Crystal  System  Method  Remark  Result
amorphous SiBCN with 8% H (modelled as Si28B24N54C8H10)  reaction Si-N + CH3OH → Si-OCH3 + H-N of one molecule with one Si-N bond, at one 1.78 Å bond picked as typical, with the attacked Si bonded to 4 N, and the leaving N to 3 Si at angles of 111° and 122° to the bond  transition-state theory on r2SCAN+rVV10  not checked against measurements; the glass is a bond-switching model; other bonds change too; no tunnelling or back reaction  log10 of the attempt frequency in s⁻¹ at 25 °C, including the zero-point energy factor 14.7; log10 of the attempt frequency in s⁻¹ at 400 °C, including the zero-point energy factor 13.8; log10 of the attempt frequency in s⁻¹ at 900 °C, including the zero-point energy factor 13.5
amorphous SnO2  reaction Sn-O + H2O → Sn-OH + H-O of one molecule with one Sn-O bond, at one 1.97 Å bond picked for a low product, with the attacked Sn bonded to 5 O, and the leaving O to 2 Sn at an angle of 142° to the bond  transition-state theory on r2SCAN+rVV10  not checked against measurements; a learned potential made the glass; other bonds change too; the attacked bond doesn't fully break; no tunnelling or back reaction  log10 of the attempt frequency in s⁻¹ at 25 °C, including the zero-point energy factor 14.1; log10 of the attempt frequency in s⁻¹ at 400 °C, including the zero-point energy factor 13.4; log10 of the attempt frequency in s⁻¹ at 900 °C, including the zero-point energy factor 13.2
a-Si:H (10% H, H$_{12}$Si$_{108}$ cell)  reaction Si-H + H2S → Si-SH + H2 of one molecule with one Si-H bond, at one 1.5 Å bond picked as typical, with the attacked Si bonded to 1 H and 3 Si, and the leaving H to 1 Si  transition-state theory on r2SCAN+rVV10  not checked against measurements; a learned potential made the glass; other bonds change too; includes the molecule's move from another atom, where it may react more easily; no tunnelling or back reaction  log10 of the attempt frequency in s⁻¹ at 25 °C, including the zero-point energy factor 13.9; log₁₀ of the elementary-step rate constant in s⁻¹ once the molecule has reached the bond, at 400 °C -3.3; log10 of the attempt frequency in s⁻¹ at 400 °C, including the zero-point energy factor 13.3; log₁₀ of the elementary-step rate constant in s⁻¹ once the molecule has reached the bond, at 900 °C 3.6; log10 of the attempt frequency in s⁻¹ at 900 °C, including the zero-point energy factor 13.2
amorphous Si4O5N2  reaction Si-N + HCl → Si-Cl + H-N of one molecule with one Si-N bond, at one 1.71 Å bond picked as typical, with the attacked Si bonded to 1 O and 3 N, and the leaving N to 3 Si at angles of 113° and 119° to the bond  transition-state theory on r2SCAN+rVV10  not checked against measurements; a learned potential made the glass; the highest of 2 saddles; the attacked bond doesn't fully break; no tunnelling or back reaction  log10 of the attempt frequency in s⁻¹ at 25 °C, including the zero-point energy factor 13.3; log₁₀ of the elementary-step rate constant in s⁻¹ once the molecule has reached the bond, at 400 °C 3.3; reaction rate per bond at 400 °C in equilibrium with a gas reservoir at 1 bar (log10 of the value in s⁻¹) -5.0; log10 of the attempt frequency in s⁻¹ at 400 °C, including the zero-point energy factor 12.9; log₁₀ of the elementary-step rate constant in s⁻¹ once the molecule has reached the bond, at 900 °C 7.3; reaction rate per bond at 900 °C in equilibrium with a gas reservoir at 1 bar (log10 of the value in s⁻¹) -0.5
amorphous porous organosilicate (SiCOH) with a 2:3 molar ratio of methyl groups to silicon (Si$_{27}$C$_{18}$O$_{45}$H$_{54}$ structural model)  reaction Si-CH3 + CH3OH → Si-OCH3 + CH4 of one molecule with one Si-CH3 bond, at one 1.84 Å bond picked for a low transition state, with the attacked Si bonded to 3 O and 1 C, and the leaving C to 3 H and 1 Si at angles of 110°, 111° and 111° to the bond  transition-state theory on r2SCAN+rVV10  not checked against measurements; the glass is a bond-switching model; no tunnelling or back reaction  log10 of the attempt frequency in s⁻¹ at 900 °C, including the zero-point energy factor 12.3